Calculations on Mo5 V4 W4 (space group C2/m) with r²SCAN yield an interband ε2 (0.5 eV) of 57, an interband ε2 (0.75 eV) of 42, an interband ε2 (1 eV) of 40, an interband ε2 (1.25 eV) of 38, an interband ε2 (1.5 eV) of 32 and an interband ε2 (2 eV) of 26.
Calculations on Ag3Ga2Al (space group Pmmn) with r²SCAN yield an interband ε2 (0.5 eV) of 91, an interband ε2 (0.75 eV) of 59, an interband ε2 (1 eV) of 56, an interband ε2 (1.25 eV) of 55, an interband ε2 (1.5 eV) of 42 and an interband ε2 (2 eV) of 24.
Calculations on Ga4 Ir5 Mo1 (space group P4/mmm) with r²SCAN yield an interband ε2 (0.5 eV) of 79, an interband ε2 (0.75 eV) of 46, an interband ε2 (1 eV) of 33, an interband ε2 (1.25 eV) of 28, an interband ε2 (1.5 eV) of 23 and an interband ε2 (2 eV) of 18.
With r²SCAN, we obtain for Au5 Zn3 (space group P4/mmm) an interband ε2 (0.5 eV) of 73, an interband ε2 (0.75 eV) of 52, an interband ε2 (1 eV) of 35, an interband ε2 (1.25 eV) of 19, an interband ε2 (1.5 eV) of 11 and an interband ε2 (2 eV) of 6.3.
With r2SCAN+rVV10, we obtain for Ba1 Pd2 Sb2 (space group I4/mmm) an interband ε2 (0.5 eV) of 15, an interband ε2 (0.75 eV) of 11, an interband ε2 (1 eV) of 8.2, an interband ε2 (1.25 eV) of 9.1, an interband ε2 (1.5 eV) of 12 and an interband ε2 (2 eV) of 13.
With r²SCAN, we obtain for B2 Mo1 Sc1 (space group Amm2) an interband ε2 (3 eV) of 18 and an interband ε2 (5 eV) of 12.
With r2SCAN+U, we obtain for Ce7O12 (space group R-3) an interband ε2 (0.5 eV) of 0.40, an interband ε2 (0.75 eV) of 1.0, an interband ε2 (1 eV) of 0.33, an interband ε2 (1.25 eV) of 0.21, an interband ε2 (1.5 eV) of 0.35 and an interband ε2 (2 eV) of 0.15.
Calculations on TbNiAl (space group P-62m) with r²SCAN yield an interband ε2 (0.5 eV) of 64, an interband ε2 (0.75 eV) of 54, an interband ε2 (1 eV) of 39, an interband ε2 (1.25 eV) of 25, an interband ε2 (1.5 eV) of 16 and an interband ε2 (2 eV) of 20.
Calculations on MnPt6Ga (space group P4/mmm) with r²SCAN yield an interband ε2 (0.5 eV) of 41, an interband ε2 (0.75 eV) of 41, an interband ε2 (1 eV) of 33, an interband ε2 (1.25 eV) of 32, an interband ε2 (1.5 eV) of 26 and an interband ε2 (2 eV) of 27.
With r²SCAN, we obtain for Ir5PdAl6 (space group Cmmm) an interband ε2 (3 eV) of 11 and an interband ε2 (5 eV) of 7.0.
Calculations on B1 Mn6 Si2 (space group P-62m) with r²SCAN yield an interband ε2 (3 eV) of 12 and an interband ε2 (5 eV) of 7.8.
Calculations on cubic perovskite BaFeO3 with r2SCAN+U yield an interband ε2 (0.5 eV) of 7.4, an interband ε2 (0.75 eV) of 7.8, an interband ε2 (1 eV) of 8.8, an interband ε2 (1.25 eV) of 5.2, an interband ε2 (1.5 eV) of 6.4 and an interband ε2 (2 eV) of 5.7.
With r2SCAN+rVV10, we obtain for Au1 Bi2 Sb2 (space group C2/m) an interband ε2 (3 eV) of 3.9 and an interband ε2 (5 eV) of 2.4.
With r²SCAN, we obtain for Au2 Mg1 Pd2 (space group C2/m) an interband ε2 (3 eV) of 9.9 and an interband ε2 (5 eV) of 5.0.
Calculations on Ge2 Pd1 Y1 (space group R-3m) with r²SCAN yield an interband ε2 (3 eV) of 15 and an interband ε2 (5 eV) of 8.2.
With r²SCAN, we obtain for Pd2 Si1 Tm1 (space group Pnma) an interband ε2 (3 eV) of 11 and an interband ε2 (5 eV) of 6.9.
Calculations on Ag4 Ca2 Sr1 (space group Immm) with r²SCAN yield an interband ε2 (3 eV) of 3.2 and an interband ε2 (5 eV) of 3.3.
Calculations on Cu2 Na2 Se3 (space group C2/m) with r²SCAN yield an interband ε2 (3 eV) of 1.6 and an interband ε2 (5 eV) of 5.0.
Calculations on Au1 Pd1 Sb1 (space group I4mm) with r²SCAN yield an interband ε2 (3 eV) of 14 and an interband ε2 (5 eV) of 7.5.
Calculations on DyCu4Au (space group F-43m) with r²SCAN yield an interband ε2 (3 eV) of 12 and an interband ε2 (5 eV) of 7.4.
With r²SCAN, we obtain for La2MgIn8 (space group P4/mmm) an interband ε2 (3 eV) of 8.6 and an interband ε2 (5 eV) of 6.1.
Calculations on Ga1 Pt2 Sc1 (space group Cmcm) with r²SCAN yield an interband ε2 (0.5 eV) of 31, an interband ε2 (0.75 eV) of 31, an interband ε2 (1 eV) of 18, an interband ε2 (1.25 eV) of 20, an interband ε2 (1.5 eV) of 25 and an interband ε2 (2 eV) of 19.
With r²SCAN, we obtain for MgZn3Sb3 (space group R-3) an interband ε2 (0.5 eV) of 23, an interband ε2 (0.75 eV) of 16, an interband ε2 (1 eV) of 10, an interband ε2 (1.25 eV) of 8.7, an interband ε2 (1.5 eV) of 7.1 and an interband ε2 (2 eV) of 9.7.
With r²SCAN, we obtain for Ba2 In5 Mg3 (space group P-4m2) an interband ε2 (0.5 eV) of 32, an interband ε2 (0.75 eV) of 18, an interband ε2 (1 eV) of 18, an interband ε2 (1.25 eV) of 21, an interband ε2 (1.5 eV) of 22 and an interband ε2 (2 eV) of 19.
With r²SCAN, we obtain for Cu1 Pd6 Sn1 (space group P4/mmm) an interband ε2 (0.5 eV) of 92, an interband ε2 (0.75 eV) of 51, an interband ε2 (1 eV) of 30, an interband ε2 (1.25 eV) of 24, an interband ε2 (1.5 eV) of 22 and an interband ε2 (2 eV) of 21.
Calculations on LaNiIn3 (space group I4mm) with r²SCAN yield an interband ε2 (0.5 eV) of 48, an interband ε2 (0.75 eV) of 31, an interband ε2 (1 eV) of 25, an interband ε2 (1.25 eV) of 23, an interband ε2 (1.5 eV) of 22 and an interband ε2 (2 eV) of 20.
Calculations on As3 Au1 Pd4 Sr2 (space group P-4m2) with r²SCAN yield an interband ε2 (3 eV) of 7.2 and an interband ε2 (5 eV) of 6.2.
Calculations on Bi1 Mg6 Zn1 (space group Amm2) with r²SCAN yield an interband ε2 (3 eV) of 7.3 and an interband ε2 (5 eV) of 1.5.
Calculations on Au2 Bi1 Ga1 (space group Pmmn) with r²SCAN yield an interband ε2 (0.5 eV) of 102, an interband ε2 (0.75 eV) of 84, an interband ε2 (1 eV) of 55, an interband ε2 (1.25 eV) of 44, an interband ε2 (1.5 eV) of 37 and an interband ε2 (2 eV) of 18.
With r²SCAN, we obtain for As4 Ca1 Cu8 (space group I4/m) an interband ε2 (0.5 eV) of 48, an interband ε2 (0.75 eV) of 18, an interband ε2 (1 eV) of 13, an interband ε2 (1.25 eV) of 15, an interband ε2 (1.5 eV) of 16 and an interband ε2 (2 eV) of 17.
Calculations on Al2 Fe3 Si1 (space group P-3m1) with r²SCAN yield an interband ε2 (3 eV) of 11 and an interband ε2 (5 eV) of 6.3.
With r²SCAN, we obtain for Au5 Pd6 S1 (space group Immm) an interband ε2 (3 eV) of 11 and an interband ε2 (5 eV) of 5.9.